Simulation summary

| compound | space group | case | functional | lattice parameter a [Å] | unit cell dimension c [Å] | ⟨d_NN⟩ (dopant site, 8-fold coordination) [Å] | lattice volume change on a per-atom basis [%] |
|---|---|---|---|---|---|---|---|
| tetragonal MoW3 | #139 | point defect Nb_Mo, under +1% of biaxial strain in the (001) plane, 12.5% Nb | DFT (PBEsol) | 4.494 | 6.266 | 2.756 | 0.361 |